First-principles data

[DFT-r2SCAN] YMoGe (#129): net spin moment = 0.13 Bohr magnetons per atom